First-principles data

PBEsol+SOC run on Pt₇V (I4/mmm, no. 139), (100) surface plane, 3.9 Å thick layer finished: density of states within about 0.2 eV of the Fermi level = 1.219 states/eV per atom, largest spin moment on one atom = 0.000 μB
r²SCAN run on In₅TaTi₆ (Cmmm, no. 65), (010) surface plane, 13.1 Å thick layer finished: density of states within about 0.2 eV of the Fermi level = 1.052 states/eV per atom